alpha-Al<sub>2</sub>O<sub>3</sub>, Y atom occupying an Al lattice site complexed with an Y atom occupying an Al lattice site, charge 0, atom: Y with 7 O at 2.06 to 3.04 Å, part of the defect by HSE06 ΔSCF on r2SCAN geometries (remark: such values missed their lab check, which had only other elements) => Y 3d BE shift referenced to the yttrium-on-aluminum defect with charge 0 -0.03 eV